CaCdMo2O8 (I-4), (100) in-plane biaxial strain of +1% by DFT (PBEsol) → V/N 12.6 Å3/atom
Sc2PbZrO6 (Pmn2_1) by MACE-MPA-0 (machine-learned potential) → Voigt–Reuss–Hill shear modulus 63.63 GPa, VRH-averaged elastic modulus E 166.7 GPa, Poisson's ratio from the Hill-averaged bulk and shear moduli 0.310, longitudinal wave velocity of the polycrystalline aggregate 6.087 km s⁻¹, polycrystalline shear wave velocity 3.197 km s⁻¹, elastic Debye temperature θD 453.7 K
ZrTiGe2Si2 (F222), (001) in-plane biaxial strain of -0.75% by DFT (PBEsol) → V/N 15.8 Å3/atom
wurtzite gallium mononitride, (11-20) in-plane biaxial strain of +1.6% by DFT (PBEsol) → energy relative to the unstrained structure 6.927 meV/atom, avg. in-plane stress (+ = tension) 6.027 GPa
Ge7Si5 (P3m1), -3% biaxial strain in the (10-10) plane by PET-OMAD-S (machine-learned potential) → energy relative to the unstrained structure 19.76 meV/atom, avg. in-plane stress (+ = tension) -5.051 GPa
Ruddlesden–Popper Li2SrNb2O7 (Cmcm), +1.5% equibiaxial strain in (001), other strain components zero by PET-OMat-S (machine-learned potential) → energy relative to the unstrained structure 4.643 meV/atom, avg. in-plane stress (+ = tension) 3.833 GPa
VTaNb2N4 (P3m1), P3m1 ordered phase, 14% dissimilar pairs by r2SCAN meta-GGA → calculated band-gap energy 0.00 eV
zinc-blende boron nitride by GW (G0W0 from PBE) → calculated band-gap energy 6.03 eV [measured: band gap 6.1 eV (cubic, single crystal, indirect, absorption onset, reflectance and transmittance)]